{"compound": "tantalum telluride (TaTe3)", "space_group": "P21/m", "system": "nanosheet, 1 layer", "method": "optB86b-vdW", "vacuum work function [eV]": 4.6}
{"compound": "CdZn3Sn2O8", "space_group": "R-3m", "system": "neutral Zn-on-Sn antisite, 28-atom cell, from the pure elements", "method": "r²SCAN", "formation enthalpy [eV]": 3.5}
{"compound": "IrCoCuAl", "space_group": "F-43m", "method": "r²SCAN", "formation energy per atom [eV per atom]": -0.3}
{"compound": "HfMoGe", "space_group": "P31m", "system": "W substituting for Hf, 1 in 9", "method": "r²SCAN+SOC", "DOS near E_F (about ±0.4 eV) [states/eV per atom]": 0.752}
{"compound": "anti-CdI2-type Ti2O", "system": "Nb-on-Ti substitution (Nb_Ti), 1 in 18", "method": "r²SCAN", "lattice parameter a [Å]": 2.962, "c lattice constant [Å]": 4.839, "mean dopant-site bond length (CN = 3) [Å]": 2.212, "lattice volume change on a per-atom basis [%]": 0.727}
{"compound": "titanium vanadium oxide (TiVO4)", "space_group": "Pmma", "system": "(1 0 0) surface, 7.6 Å film", "method": "PBEsol", "vacuum work function [eV]": 4.8}
{"compound": "Pt3Pd2Zn4", "space_group": "P-3m1", "system": "neutral Zn vacancy (next to 3 Pd, 4 Pt and 1 Zn), 36-atom cell", "method": "r²SCAN", "DOS near E_F (about ±0.4 eV) [states/eV per atom]": 0.327}
{"compound": "thorium chromium sulfide (ThCrS3)", "space_group": "Pnma", "system": "(1 0 0) surface, 3.5 Å film", "method": "r²SCAN", "remark": "not the ground state", "electron affinity [eV]": 4.0}
{"compound": "PdSe6I2", "space_group": "P-1", "system": "sheet, 4 layers", "method": "r²SCAN+D3(BJ)-ATM", "theoretical energy band gap [eV]": 0.9}
{"compound": "magnesium cadmium mercury selenide (Mg5CdHg2Se8)", "space_group": "Cm", "method": "HSE06", "avg. distance from Cd to its 4 NNs [Å]": 2.658, "avg. distance from Mg to its 4 NNs [Å]": 2.588}
{"compound": "Fe2CoGe", "space_group": "F-43m", "system": "Cu substituting for Fe (next to 4 Fe and 4 Ge), 25% Cu", "method": "r²SCAN", "DOS near E_F (about ±0.4 eV) [states/eV per atom]": 0.457, "degree of spin polarisation around E_F [%]": -26.57, "total magnetic moment per cell [Bohr magnetons]": 10.76, "maximum atom-resolved spin moment [Bohr magnetons]": 2.942}
{"compound": "Sr-Pt-Al compound SrPtAl6", "space_group": "P4/mmm", "system": "Cu-on-Pt substitution (Cu_Pt), 1 in 4", "method": "r²SCAN", "DOS near E_F (about ±0.4 eV) [states/eV per atom]": 0.261}